Simulation summary

Within DFT-r2SCAN, ordered Zr₀.₅Ti₀.₅Si₂ (C2/m) is found to have a shortest distance between two atoms of 2.333 Å.
Within DFT-PBEsol, beta-Y₂Si₂O₇ is found to have a shortest distance between two atoms of 1.633 Å.